Task: estimate the r²SCAN+rVV10 result for a S interstitial in Cd2ZnTe2Se (Cmc21, #36).
Answer: E_bind (single S interstitial) -0.93 eV, relaxation volume Ω_rel of an interstitial sulfur atom 21.9 Å³ and change in total magnetic moment of the cell on adding one S atom 0.00 μ_B

Task: estimate the r2SCAN result for the (0 1 0) surface of Cu2ZnSnTe2Se2 (P1, #1).
Answer: surface energy 0.41 J m⁻²

Q: What does r²SCAN+rVV10 give for ordered Cd0.5Zn0.5GeP2 (I-4, #82)?
A: The K0 is 81 GPa.

Q: What does r2SCAN give for Ba2MnB6O12 (R-3)?
A: The E_form is -2.76 eV/atom.

Q: What does the study of a defect (r²SCAN+rVV10, against HSE06's band edges) give for a H interstitial in Ga7Te10 (R32, #155)?
A: The defect formation energy (DFE) with EF at the center of the band gap, under defect-favoring growth conditions is 1.37 eV.

Task: estimate the r2SCAN result for Nb5Ni4P4 (I4/m).
Answer: K0 228 GPa

Task: estimate the r2SCAN result for the (2 1 2) surface of RhGa3 (P42/mnm, #136).
Answer: surface energy 1.01 J m⁻²

Q: What does r2SCAN give for Ti2Ta2NbC5 (R3m, #160) (remark: with spin-orbit coupling)?
A: The energy above the lowest-energy combination of other phases is 41 meV/atom.

Q: What does r²SCAN0 give for Mg8Sc15AlO32 (R-3m)?
A: The volume is 11.6 Å³/atom.

Q: What does r2SCAN give for HfPt8 (I4/mmm, #139)?
A: The K0 is 259 GPa.

Q: What does HSE06 with spin-orbit coupling give for Ag2GeTe2S (Cmc21, #36)?
A: The offset of the lowest direct bandgap above the fundamental bandgap (HSE06 hybrid functional with spin–orbit interaction) is 0.16 eV and the spin–orbit lowering of the HSE06 gap Eg is 0.06 eV.

Q: What does a hydrogen-like model (on r²SCAN's band mass) give for a Si interstitial in MgTa2N4 (Cmcm, #63) (remark: a hydrogen-like estimate)?
A: The donor energy level below the bottom of the conduction band is 0.00 eV and the distance of the deepest charge transition level from the closer band edge is 0.02 eV.